crystal & case & functional & remark & result \\
\hline
bare Cu(111) surface & reaction [C5HF6O2]* + Ru(tmm)(CO)3 → [C5HF6O2]Ru(tmm)(CO)2* + CO (Ru(tmm)(CO)3 = tricarbonyl(trimethylenemethane)ruthenium) at a full inhibitor layer of hexafluoroacetylacetone (enol) (bound by Hhfac → C5HO2F6* + ½ H2; 2.7 per nm²), 1.48 nm² cell & r2SCAN+rVV10 & not checked against measurements; the separated products may be too high & reaction energy (from the separated reactants to the separated products) 1.76 eV \\
Si$_{2}$Cl$_{6}$(ads) → SiCl$_{2}$SiCl$_{3}$(ads) + Cl(ads) on Si-terminated PtSi(011) (axes b < a < c) & - & optB88-vdW//rev-vdW-DF2 & not checked against measurements & reaction energy (each species adsorbed separately) -1.50 eV \\
the reaction MoNCl4* + H* → MoNCl3* + HCl* on Mo/N-terminated β-Mo2N(001) & - & rev-vdW-DF2 & this method puts whole depositions too far uphill & reaction energy (each species adsorbed separately) 0.86 eV \\
dissociation of adsorbed cyclo[C(CH(CH$_{3}$)$_{2}$)CHCHC(CH$_{2}$)CHCH] into cyclo[C(C(CH$_{3}$)$_{2}$)CHCHC(CH$_{2}$)CHCH]* and H* on Ru(0001) & - & optB88-vdW//rev-vdW-DF2 & not checked against measurements & reaction energy (each species adsorbed separately) -0.10 eV \\
otherwise H-covered Ge(001)-2×1 & reaction Cl* + H* → HCl(g) (recombinative desorption) with one atom from each of two neighbouring top atoms that aren't dimerised (GeH-Cl and SnH-H), 2.56 nm² cell & HSE06-D3(BJ)//r2SCAN+rVV10 & not checked against measurements & reaction energy (to the separated products) 0.31 eV; reaction energy (to the adsorbed products, before desorption) 0.11 eV; desorption energy of the gaseous product 0.20 eV \\
(101)-oriented α-cristobalite SiO$_{2}$ capped with 4.9 OCH$_{3}$ per nm² of surface & reaction OMe* + BuSH → SBu* + MeOH (BuSH = butanethiol), 1.63 nm² cell & optB88-vdW//r2SCAN+rVV10 & not checked against measurements & reaction energy (from the separated reactants to the adsorbed products) -0.18 eV; reaction energy (from the separated reactants to the separated products) 0.29 eV; desorption energy of the gaseous product 0.47 eV \\
dissociation of adsorbed cyclo[CH(SiH$_{2}$)CHCHCHCH] into adsorbed Cp and SiH$_{2}$ on the Si-terminated C49-TiSi$_{2}$(021) surface (lattice parameters a < c < b) & - & RPBE//rev-vdW-DF2 & not checked against measurements & reaction energy (each species adsorbed separately) -0.08 eV \\
the reaction Al(CH2CHCH2)(N(CH3)2)* → Al(CH2CHCH2)* + N(CH3)2* on Al/Ir-terminated IrAl(110) & - & rev-vdW-DF2 & this method puts whole depositions too far uphill & reaction energy (each species adsorbed separately) 0.65 eV \\